1. NiCu2SiSe4 (Fmm2): HSE (remark: doubtful: it includes the strain energy of another functional's geometry) ΔHf -0.41 eV/atom
2. CdLa2SiO6 (R-3): r²SCAN ΔHf -3.00 eV/atom
3. Tl3InP2Bi2 (C2): PET-OMAD-S (machine-learned potential) ΔHf 0.18 eV/atom
4. Si5Ge3 (P-43m): GGA-PBEsol ΔHf 0.01 eV/atom
5. RbAgBr2 (R-3m): RPA@r2SCAN ΔHf -1.27 eV/atom
6. Pb3SSe2 (C2/c): GGA-PBEsol ΔHf -0.54 eV/atom
7. Ga3AlPN3 (Pm): MACE-MPA-0 (machine-learned potential) ΔHf -0.50 eV/atom
8. V3Cr (Immm): MACE-MPA-0 (machine-learned potential) ΔHf -0.06 eV/atom
9. AuBa2N (R-3m): DFT-LDA (remark: doubtful: it includes the strain energy of another functional's geometry) ΔHf -0.65 eV/atom
10. Zr3C (Immm): HSE ΔHf -0.50 eV/atom
11. Ca3Al4Ga2 (P-62m): MACE-MPA-0 (machine-learned potential) ΔHf -0.35 eV/atom
12. Fe5S4 (I4/m): SOGGA ΔHf -0.48 eV/atom
13. ZnMg3Se4 (R-3m): HSE ΔHf -1.18 eV/atom
14. Nb3Zr3N4 (R32): HSE ΔHf -1.34 eV/atom
15. TiTe3 (P21/m): r2SCAN+D3(BJ) ΔHf -0.58 eV/atom
16. GaIrMgSr (R3m): rVV10 ΔHf -0.39 eV/atom
17. CuWTi (P4/nmm): GGA-PBEsol ΔHf -0.14 eV/atom
18. IrCa2H5 (I4mm): r²SCAN ΔHf -0.72 eV/atom
19. Na2Y2S2TeSe (Amm2): DFT-LDA ΔHf -1.67 eV/atom
20. TaWMo2N4 (P-3m1): r2SCAN+SOC ΔHf -0.54 eV/atom
21. Zn2Y2Te (P-6m2): PET-OMat-S (machine-learned potential) ΔHf -0.79 eV/atom
22. InAuZr (P63mc): HSE ΔHf -0.52 eV/atom
23. Zn3SiAl (P63mc): SG4 ΔHf 0.09 eV/atom
24. Cu2InN (R-3m): GGA-PBEsol ΔHf 0.50 eV/atom
25. Zr4InSiN2 (P-6m2): PET-OMat-S (machine-learned potential) ΔHf -1.15 eV/atom
26. Pt3Se4Te2 (P-3m1): vdW-DF2 ΔHf -0.32 eV/atom
27. InSbNAs (R3m): GGA-PBEsol ΔHf 0.34 eV/atom
28. SbGaF6 (R-3): WC ΔHf -2.43 eV/atom
29. RhAl2Ru3Mo2 (Amm2): DFT-LDA (remark: doubtful: it includes the strain energy of another functional's geometry) ΔHf -0.23 eV/atom
30. Ag2ZnGeTe4 (I-42m): AM05 (remark: doubtful: it includes the strain energy of another functional's geometry) ΔHf -0.12 eV/atom
31. In2Pd3 (I4/mmm): HSE ΔHf -0.70 eV/atom
32. Ga5SbAs4 (I-4m2): MS-PBEl ΔHf -0.29 eV/atom